According to HSE06 hybrid DFT, copper incorporated on the titanium sublattice in rutile (titanium(IV) oxide) (charge -1, spin 1, about D2h symmetry, nucleus: Ti with 6 O at 1.92 to 2.04 Å, 3.52 Å from the atom with the most spin, mean of 4 alike) (remark: hardly checked against measurements for such a metal) has a smallest-magnitude principal value of the ⁴⁷Ti hyperfine tensor of -0.41 MHz, a ⁴⁷Ti hyperfine matrix eigenvalue with the second-largest absolute value of -0.59 MHz, a ⁴⁷Ti principal hyperfine coupling constant (largest in magnitude) of -1.13 MHz and a core-polarization contribution to the ⁴⁷Ti isotropic hyperfine coupling of 0.01 MHz.
At the HSE06 hybrid DFT level, an interstitial titanium atom in 4H-carborundum (P63mc) (4H polytype, charge +1, spin 3/2, about C3v symmetry, nucleus: Ti with 6 C at 2.12 to 2.34 Å and 6 Si at 2.22 to 2.47 Å, part of the defect and with the most spin) (remark: transition-metal guests' couplings missed their lab check; much of the isotropic part may be the PAW potential's error; the orbital term is left out, and may be large) shows a smallest-magnitude principal value of the ⁴⁷Ti hyperfine tensor of 18.1 MHz, a ⁴⁷Ti hyperfine matrix eigenvalue with the second-largest absolute value of 18.7 MHz, a ⁴⁷Ti principal hyperfine coupling constant (largest in magnitude) of 18.7 MHz and a core-polarization contribution to the ⁴⁷Ti isotropic hyperfine coupling of 27.7 MHz.